Formula  Space group  Case  Method  Remark  Result
the reaction Rh(CH2CHCH2)(CO)2(g) + 7/2 H2(g) → Rh(s) + 2 CO(g) + 3 CH4(g)  -  -  r2SCAN+rVV10//rev-vdW-DF2  this method missed its lab check, putting depositions too far uphill  reaction energy from total electronic energies -2.47 eV; ΔrG at 200 °C, pi = 1 bar for every gas -2.49 eV; ΔrG at 300 °C, pi = 1 bar for every gas -2.58 eV; ΔrG at 400 °C, pi = 1 bar for every gas -2.66 eV
homogeneous gas-phase protolytic reaction between WCl₆ and PH₃ producing W(PH₂)Cl₅ and HCl  -  -  transition-state theory with Eckart tunneling on ωB97M-V//ωB97X-D3(BJ)  this method missed its lab check on rates  log10 k_HPL at 100 °C (k in cm³/molecule/s) -29.7; log10 k_HPL at 200 °C (k in cm³/molecule/s) -26.2; log10 k_HPL at 300 °C (k in cm³/molecule/s) -23.8; log10 k_HPL at 400 °C (k in cm³/molecule/s) -22.1
gas-phase ligand exchange SnCl₂ + (CH₃)₂NNH₂ → Sn(CH₃N(CH₃)NH)Cl + HCl  -  -  PW6B95-D3(BJ)//ωB97X-D3(BJ)  -  ΔHr(T = 298 K) 74.6 kJ mol⁻¹
gaseous Al(OMe)  -  name: methoxoaluminium  binary-encounter-Bethe (BEB) theory on G0W0 levels//ωB97X-D3(BJ)  not checked against measurements  Maxwell-averaged electron ionisation rate coefficient ⟨σv⟩ at Te = 2 eV 4.9e-16 m³/s; Maxwell-averaged electron ionisation rate coefficient ⟨σv⟩ at Te = 3 eV 3.1e-15 m³/s; Maxwell-averaged electron ionisation rate coefficient ⟨σv⟩ at Te = 5 eV 1.6e-14 m³/s; Maxwell-averaged electron ionisation rate coefficient ⟨σv⟩ at Te = 10 eV 7e-14 m³/s
single interstitial Rh atom in a-LaAlO₃  -  mean over cells' lowest sites  HSE06 on r2SCAN geometries  not checked against measurements; a learned potential made the glass  (3+/2+) triple donor level above the valence band 1.52 eV; (2+/+) double donor level above the valence band 2.19 eV; (+/−) transition level above the valence band 3.45 eV
In-Zn-O in the amorphous phase (In:Zn at. ratio 1:5)  -  In atom (with a share of the trapped electrons; neighbours O at 2.08, 2.16 and 2.24 Å; nearest metal Zn at 2.68 Å; 1.25 Å from the defect) at an O vacancy (charge 0; the missing O was bonded to 2 In and 2 Zn; nearest metals In at 1.2 Å, Zn at 2.0 Å, In at 2.5 Å, Zn at 2.7 Å and Zn at 3.6 Å)  r2SCAN  a learned potential made the glass  gain ΔNs in sphere-integrated s-state occupation, referenced to the same atom in the defect-free system 0.20
amorphous multicomponent oxide with In, Ga and Zn cations in a mole ratio of 2:1:3  -  Ga atom (neighbours O at 1.82, 1.85, 1.85 and 1.90 Å; nearest metal Zn at 2.89 Å; 4.85 Å from the defect) at an O vacancy with one H 3.0 Å away (charge 0; as H on metal; the missing O was bonded to 2 In and 2 Zn; the metals nearest to the vacant site are In at 1.8 Å, Zn at 2.1 Å, Zn at 2.1 Å, Zn at 2.5 Å and Zn at 3.4 Å)  LAK on r2SCAN geometries  not checked against measurements; a learned potential made the glass; the structure isn't a minimum in HSE06; the isotropic part lacks core polarization; this form is never the stable one in HSE06  Fermi contact term of the ⁶⁹Ga nucleus 45.9 MHz; principal value of A(⁶⁹Ga) with the smallest magnitude 43.7 MHz; ⁶⁹Ga hyperfine principal value (intermediate in magnitude) 44.0 MHz; largest-magnitude ⁶⁹Ga A-tensor principal component 49.8 MHz
amorphous In-Ga oxide (In:Ga = 1:2)  -  Ga atom (neighbours O at 1.84, 1.94, 1.95 and 2.01 Å; H at 1.64 Å; nearest metal Ga at 3.06 Å; 1.64 Å from the defect) at an O vacancy holding one H (charge +1; as H on metal; the missing O was bonded to 1 In and 2 Ga; nearest metals Ga at 1.9 Å, In at 2.2 Å, Ga at 2.3 Å, Ga at 3.1 Å and Ga at 3.7 Å)  HSE06 on r2SCAN geometries  such values missed their lab check; a learned potential made the glass; the sign means little, as η is near 1  NQCC C_Q for Ga-71 6.0 MHz; electric field gradient asymmetry parameter 0.95
SiO₂ glass with six Si atoms per OH group (represented by Si₃₆O₇₅H₆)  -  reaction Si-O + HBr → Si-Br + H-O of one molecule with one Si-O bond, at one 1.64 Å bond picked for a low transition state, with the attacked Si bonded to 4 O, and the leaving O to 2 Si at an angle of 125° to the bond  r2SCAN on r2SCAN+rVV10 geometries  not checked against measurements; the glass is a bond-switching model  E(pre-reaction complex) − E(empty glass) − E(free molecule) -0.18 eV
Ge(100)-(2×1) slab, one OH plus one H per dimer, every OH on the same row side, after Cl substitution of 0.8 OH per square nanometre  -  reaction OH(surface) + HCl(g) → Cl(surface) + H2O(g), 1.28 nm² cell  RPBE//r2SCAN+rVV10  r2SCAN+rVV10 missed its lab check on metals  integral reaction energy at this coverage, averaged from zero coverage -0.57 eV
(101) surface of α-cristobalite SiO₂ with a single-silanol density of 4.9 nm⁻²  -  N atom (in C4H11N2Sb; bonded to 2 C and Sb) of the adsorbed product of the step O-Sb(NMe2)2* + H → O-Sb(NMe2)(NMeCH2)* + H2 (earlier: Sb(NMe2)3 binds at O-H and loses NMe2 as HNMe2), coverage 0.61 per nm²  r2SCAN on r2SCAN+rVV10 geometries  the product may have lower forms; less sure, as electrons probably drifted into a level that the hole pulls down  Bader charge on N in the core-hole state, including the charge of the hole -1.25 e; adsorbate Bader electron gain in the core-hole state (overstates charge transfer) 0.13
O-site Cl dopant in amorphous InGaZnO (In/Ga/Zn = 3/1/1)  -  at an O site originally bonded to Ga at 1.83 Å, In at 2.07 Å, In at 2.20 Å, Fermi level at the conduction band minimum, against ½Cl2 and ½O2  HISS  a learned potential made the glass; not checked against measurements; one site in one model; includes a lasting rearrangement of the glass  formation energy at charge +1 0.84 eV
palladium silicide (Pd₂Si)  P-62m, #189  Ta diffusion via vacancies, on Pd's site, paired with a vacancy of Pd  r2SCAN  not checked against measurements  binding energy of the solute–vacancy pair (positive values mean binding) 0.10 eV
O-modified Cu(111) (4.6 O nm⁻² added to the bare surface)  -  recoil ejection of Cu from the surface, kick along the outward normal to the Cu atom, which has 9 Cu-Cu and 1 Cu-O bonds to the surface and lies 1.10 Å below the highest atom, 0.66 nm² cell at 0 K  RPBE on r2SCAN geometries  the same calculation in r2SCAN missed its lab check on differences between elements' cohesive energies  neutral Cu removal energy at frozen geometry 3.81 eV
amorphous multicomponent oxide with In, Ga and Zn cations in a mole ratio of 1:2:1  -  O atom (bonded to 2 In, 1 Ga and 1 Zn; 2.95 Å from the defect) at an O vacancy holding one H (charge +1; as H on metal; the missing O was bonded to 1 In, 1 Ga and 1 Zn; nearest metals Zn at 2.0 Å, Ga at 2.0 Å, In at 2.9 Å, Ga at 3.1 Å and Ga at 3.2 Å)  r2SCAN  such values missed their lab check; a learned potential made the glass  nuclear quadrupole coupling constant C_Q of ¹⁷O 4.69 MHz; electric field gradient asymmetry parameter 0.12
ordered AlSb₀.₁₂₅As₀.₈₇₅  F-43m, #216  C interstitial, an ordered alloy  HSE06  a lower state may be missing; this method missed its lab check on levels  zero-phonon energy for hole capture at a centre of charge -1 1.32 eV; E_rel (h⁺ capture at q = -1) 0.90 eV; mean phonon energy Eph for capture of a hole by the -1 charge state 26 meV; classical NMP hole-capture barrier (initial charge state -1) 0.05 eV
the aqueous oxidation of the Si-Si bond of Si(OH)2-Si on an edge of a ten-atom cage cut from silicon and capped with H, as on a (100) face (a cluster model of silicon) by H2O2 with HCl  -  3 further explicit waters, etchant at 1 mol/L, its parts already together, multistep oxidation  ωB97M-V/SMD//B3LYP-D4  this method missed its lab check  relative Gibbs energy of the pre-reactive complex (25 °C, separated reactants as zero) 10.2 kJ mol⁻¹; ΔG_TS1 referenced to the separate reactants (Si–O bond making and H transfer, T = 25 °C) 57.1 kJ mol⁻¹; Gibbs free energy of the first intermediate (adduct) relative to the separated reactants at 25 °C 45.4 kJ mol⁻¹; G(INT2, adduct) − G(separated reactants) at 25 °C 56.7 kJ mol⁻¹; TS3 ΔG relative to infinitely separated reactants, Si-O bond formation, Si-Si bond cleavage, O-O bond cleavage and H transfer, 25 °C 98.9 kJ mol⁻¹; ΔG(separated reactants → product complex) at 25 °C -511.3 kJ mol⁻¹
the gas-phase insertion SiHCl3 + GeH2 → GeH2ClSiHCl2  -  -  transition-state theory with Eckart tunneling on CCSD(T)//ωB97X-D3(BJ)  the same calculation in ωB97M-V missed its lab check on rates; may be far slower at low pressure; its basis overbinds saddles with such heavy atoms, so the barrier is probably too low  log10 k_HPL at 100 °C (k in cm³/molecule/s) -16.1; log10 k_HPL at 200 °C (k in cm³/molecule/s) -15.6; log10 k_HPL at 300 °C (k in cm³/molecule/s) -15.3; log10 k_HPL at 400 °C (k in cm³/molecule/s) -15.0
amorphous multicomponent oxide with In, Ga and Zn cations in a mole ratio of 5:1:6  -  hydroxyl's O at interstitial H (charge +1)  HSE06 ΔSCF on r2SCAN geometries  a learned potential made the glass; without the cell's charged background, about 0.2 eV higher per unit of positive charge; some sites aren't minima in HSE06; some sites include a lasting rearrangement of the glass  average O 1s chemical shift from the mean oxygen binding energy in the defect-free film (30 sites) 1.59 eV; shift in O 1s core-electron binding energy (ΔCEBE) from the O average of the film without defects, minimum of 30 sites 0.83 eV; O 1s BE shift vs. the defect-free film's O mean (highest of 30 sites) 2.14 eV; site-averaged oxygen 1s core-electron binding energy shift (ΔCEBE) for the 11 sites bonded to 2 indium and 1 zinc atoms, relative to the oxygen mean in the defect-free film 1.54 eV; O 1s XPS binding-energy shift from the element's average in the defect-free film (mean over the 7 sites 3-fold coordinated by In) 1.60 eV; site-averaged oxygen 1s core-electron binding energy shift (ΔCEBE) for the 8 sites bonded to 1 indium and 2 zinc atoms, relative to the oxygen mean in the defect-free film 1.60 eV
reaction AlBrCl₂* → AlCl₂* + Br* on Al-terminated D023-ZrAl₃(110)  -  -  RPBE//rev-vdW-DF2  this method puts whole depositions too far uphill  energy change of the surface reaction, each species adsorbed on its own -0.16 eV
substitutional Sn on the Zr site in amorphous Cu₅₀Zr₅₀  -  mean over sites  RPBE on r2SCAN geometries  not checked against measurements; a learned potential made the glass; only 1 site gave a value; sites were chosen for an easy hop of the host's atom  solute–vacancy binding energy for an adjacent Zr vacancy (positive = attraction) 0.05 eV; activation barrier for a jump into an adjacent vacant Zr site 0.44 eV
N on O's site near the interface of amorphous HfO2 on amorphous In3GaZn2O8  -  0.5 Å into the amorphous HfO2 from interface 1, at a site bonded to 2 Hf + 1 In + 1 Zn, Fermi level at the VBM of amorphous In3GaZn2O8, against N2 molecules and O2 molecules  r2SCAN  one site in one model; not converged with the cell's size; not checked against measurements  formation energy of the defect with charge q = +2 3.91 eV
short-circuited asymmetric capacitor of tetragonal BaTiO₃ (001) (P4mm) on SrRuO₃(001) with SrO termination, topped by Au(001)  -  17 cation planes thick, ending in TiO2, cubic perovskite SrRuO3 and fcc Au strained to fit the film, abrupt single-domain model, polarized away from the top interface, reached by spontaneous reversal from the opposite polarity, planes counted from the interface that the polarization points away from  r2SCAN+rVV10  not checked against measurements  electronic density of states D(EF) in cation layer 1 0.051 per eV per cation; electronic density of states D(EF) in cation layer 2 0.0024 per eV per cation; electronic density of states D(EF) in cation layer 3 0.0046 per eV per cation; electronic density of states D(EF) in cation layer 4 4.8e-05 per eV per cation; electronic density of states D(EF) in cation layer 5 0.00032 per eV per cation; electronic density of states D(EF) in cation layer 6 2.1e-06 per eV per cation
the gas-phase protolysis SnClF + HF → SnF2 + HCl  -  -  transition-state theory with Eckart tunneling on CCSD(T)//ωB97X-D3(BJ)  the same calculation in ωB97M-V missed its lab check on rates; overstated, as the saddle lies below the reactants; its basis overbinds saddles with such heavy atoms, so the barrier is probably too low  log10 k_HPL at 100 °C (k in cm³/molecule/s) -13.2; log10 k_HPL at 200 °C (k in cm³/molecule/s) -13.1; log10 k_HPL at 300 °C (k in cm³/molecule/s) -13.1; log10 k_HPL at 400 °C (k in cm³/molecule/s) -13.0
(CH₃)₂NNH₂* on C₆H₆-precovered Mo(110), 1.7 C₆H₆ nm⁻²  -  1.75 nm² cell  optB88-vdW//rev-vdW-DF2  the same calculation in rev-vdW-DF2 missed its lab check on clean surfaces; the clean surface's cell may differ in width  adsorption energy penalty vs. the clean surface (positive = weaker binding) 0.38 eV
Zr impurity at the (11-24) symmetric tilt boundary with [1-100] tilt axis in hexagonal close-packed Ru  -  substituting on the most compressed Ru site, one solute atom per 0.65 nm²  r2SCAN  this method missed its lab check  impurity segregation energy with respect to the substitutional position in bulk Ru (negative = attractive) -0.08 eV
In-Zn-O in the amorphous phase (In:Zn at. ratio 5:1)  -  In atom (with a share of the trapped electrons; neighbours O at 2.20, 2.21, 2.23, 2.25 and 2.25 Å; nearest metal In at 2.78 Å; 2.31 Å from the defect) at interstitial H (charge -1; as a hydroxyl; nearest metals Zn at 2.2 Å, In at 2.3 Å, In at 2.6 Å, In at 2.8 Å and In at 3.4 Å)  HSE06 ΔSCF on r2SCAN geometries  not checked against measurements; a learned potential made the glass; it may ionize in a larger cell; metals trap two of the electrons, and in HSE06 such forms are almost never as stable as charge +1; without the cell's charged background, about 0.2 eV higher per unit of positive charge  In 3d core-level binding energy shift relative to the In average in the defect-free film -0.48 eV
exchange reaction SiBr₄(g) + In(CH₃)₃(g) → SiBr₃CH₃(g) + In(CH₃)₂Br(g)  -  -  ωB97M-V//ωB97X-D3(BJ)  not checked against measurements  enthalpy barrier at 298 K with respect to the free reactants on the singlet potential energy surface 90.7 kJ mol⁻¹
wurtzite aluminum nitride  -  Ca replacing Al neighboring Ca replacing Al, charge -1, spin 1/2, about Cs symmetry, nucleus: Ca with 5 N at 2.17 to 2.81 Å, part of the defect, 2.27 Å from the atom with the most spin  DD-PBE0 on HSE06 geometries  the isotropic part lacks core polarization  A_iso(⁴³Ca) -0.07 MHz; anisotropic ⁴³Ca hyperfine constant b (A∥ = a + 2b) -2.11 MHz
amorphous In-Zn oxide (In:Zn = 1:2)  -  O atom (bonded to 1 In and 3 Zn; 3.26 Å from the defect) at interstitial H (charge -1; as H on metal; nearest metals Zn at 1.7 Å, In at 2.0 Å, Zn at 2.7 Å, In at 2.8 Å and Zn at 2.9 Å)  r2SCAN  not checked against measurements; a learned potential made the glass; usually not the lowest form at this charge; includes a lasting rearrangement of the glass; without the cell's charged background, about 0.2 eV higher per unit of positive charge; with the core hole its sign may differ  initial-state chemical shift of the O 1s binding energy from its mean in the defect-free film 0.12 eV; O 1s binding energy shift in the initial-state approximation, relative to the same atom without the defect 0.18 eV
Ge–Si bond cleavage in Ge(SiH₃)(OH)₂-SiH₃ (a cluster model of SiGe) by OH⁻ in aqueous solution  -  no further explicit waters, etchant at 1 mol/L, associative path  r2SCAN-D4/SMD//B3LYP-D4  this method missed its lab check; with so few waters the separated reactants lie too high, so the etchant seems too reactive  ΔG(separated reactants → product complex) at 25 °C -54.2 kJ mol⁻¹
m-zirconia  -  F replacing O neighboring Ga replacing Zr, charge +1, spin 1/2, on the O site with 3 Zr at a mean 2.09 Å, about C1 symmetry, nucleus: O with 1 Ga at 2.12 Å and 2 Zr at 2.30 to 2.33 Å, with the most spin  DD-PBE0 on HSE06 geometries  a lower, rearranged state exists  isotropic ¹⁷O HFCC -45.5 MHz; ¹⁷O anisotropic HFCC A_aniso (A∥ = A_iso + 2A_aniso) -128 MHz; eQV_zz/h at the ¹⁷O nucleus -14.2 MHz; Voronoi atomic spin population ρ 0.877 electrons